First-principles data

At the r2SCAN level, Sb solute at the Σ5(310)[001] STGB in bcc Mo (A = 0.78 nm² per solute) (remark: not checked against measurements) shows an E_seg^FS (substitutional site in bulk Mo → most stable site on either fracture surface, negative = bound) of -3.44 eV.